With DFT (r2SCAN), we obtain for the Hf_Y defect in orthorhombic Y2PdGa7 (#21) (1 in 6) an a-axis length of 5.860 Å, a cell length b of 5.873 Å, a lattice constant c of 10.68 Å, a doped-site bond distance d_avg, averaged over the 16 nearest neighbours of 3.270 Å and a relative change in volume per atom of -1.089 %.